DFT results

## La2NI2F in Ibam
r²SCAN+rVV10 results
quadrupole coupling size (N): 0.393 MHz
highest NQR line (N): 0.365 MHz
field gradient Vzz (I): -5.05 ×10²¹ V/m²
field gradient's asymmetry (I): 0.41
quadrupole coupling size (I): 84.0 MHz
highest NQR line (I): 24.4 MHz

## CaRu2GeP in I4mm
r2SCAN results
quadrupole coupling size (Ru): 54.1 MHz
highest NQR line (Ru): 16.1 MHz
field gradient Vzz (Ge): 7.93 ×10²¹ V/m²
field gradient's asymmetry (Ge): 0.00
quadrupole coupling size (Ge): 37.6 MHz
highest NQR line (Ge): 6.27 MHz

## CeZnGeO in P4/nmm
r2SCAN results
quadrupole coupling size (Ge): 10.8 MHz
highest NQR line (Ge): 1.81 MHz
field gradient Vzz (O): 0.37 ×10²¹ V/m²
field gradient's asymmetry (O): 0.00
quadrupole coupling size (O): 0.231 MHz
highest NQR line (O): 0.069 MHz

## Cu10Zn2Sb4S13 in I-42m
r2SCAN results
quadrupole coupling size (Sb): 343 MHz
highest NQR line (Sb): 100 MHz

## Ag5ZnAl in Cmcm
r2SCAN results
quadrupole coupling size (Al): 9.17 MHz
highest NQR line (Al): 2.70 MHz

## PtCuAuZn in Pmmm
r2SCAN results
quadrupole coupling size (Zn): 9.01 MHz
highest NQR line (Zn): 2.70 MHz

## Sr8MgIn2 in Immm
r2SCAN results
quadrupole coupling size (In): 126 MHz
highest NQR line (In): 20.8 MHz

## RbLiPbS2 in C2/m
r²SCAN+rVV10 results
quadrupole coupling size (Li): 0.054 MHz
highest NQR line (Li): 0.028 MHz
field gradient Vzz (Pb): -30.7 ×10²¹ V/m²
field gradient's asymmetry (Pb): 0.17

## NiPd3Ga2 in Ibam
r2SCAN results
quadrupole coupling size (Ga): 18.1 MHz
highest NQR line (Ga): 9.11 MHz

## ScPt9Sb2 in P4/mmm
r2SCAN results
quadrupole coupling size (Sb): 34.7 MHz
highest NQR line (Sb): 10.4 MHz

## ScInTeO6 in P312
r2SCAN results
quadrupole coupling size (O): 6.67 MHz
highest NQR line (O): 1.80 MHz

## LuSb2O4I in P4/mmm
r2SCAN results
quadrupole coupling size (Sb): 220 MHz
highest NQR line (Sb): 66.1 MHz
field gradient Vzz (O): 7.22 ×10²¹ V/m²
field gradient's asymmetry (O): 0.80
quadrupole coupling size (O): 4.47 MHz
highest NQR line (O): 1.22 MHz